Calculated properties

[r2SCAN meta-GGA] low-density a-InGaZnO4 (ρ = 5.24 g/cm³), Zn atom (bonded to 4 O at 1.95 to 2.18 Å), pristine, quenched model 4 (remark: such values missed their lab check; a learned potential made the glass): ⁶⁷Zn quadrupolar coupling constant C_Q = 24.9 MHz, electric field gradient asymmetry parameter = 0.26
[HSE06 on r2SCAN geometries] amorphous Ga-Zn oxide (Ga:Zn = 1:2), Zn atom (bonded to 4 O; 3.95 Å from the defect) at an O vacancy holding two H (charge 0; as two H on metals; the missing O was bonded to 2 Ga and 1 Zn; nearest metals Ga at 1.8 Å, Zn at 2.0 Å, Zn at 2.5 Å, Zn at 2.6 Å and Zn at 3.5 Å) (remark: such values missed their lab check; a learned potential made the glass; includes a lasting rearrangement of the glass): ⁶⁷Zn quadrupolar coupling constant C_Q = 19.7 MHz
[HSE06 on r2SCAN geometries] amorphous indium gallium zinc oxide with an atomic ratio of In:Ga:Zn = 2:1:1, Zn atom (neighbours O at 1.89, 1.91 and 2.06 Å; H at 1.66 Å; nearest metal In at 2.88 Å; 1.66 Å from the defect) at an O vacancy holding one H (charge -1; as H on metal; the missing O was bonded to 3 In and 1 Zn; nearest metals Ga at 1.6 Å, In at 1.7 Å, In at 2.4 Å, Zn at 3.0 Å and In at 3.6 Å) (remark: such values missed their lab check; a learned potential made the glass; metals trap two of the electrons, and in HSE06 such forms are almost never as stable as charge +1): ⁶⁷Zn quadrupolar coupling constant C_Q = -25.7 MHz, electric field gradient asymmetry parameter = 0.69
[r2SCAN meta-GGA] amorphous indium gallium zinc oxide with an atomic ratio of In:Ga:Zn = 3:1:2, Zn atom (bonded to 5 O at 1.96 to 2.32 Å), pristine, quenched model 7 (remark: such values missed their lab check; a learned potential made the glass): ⁶⁷Zn quadrupolar coupling constant C_Q = -16.5 MHz, electric field gradient asymmetry parameter = 0.66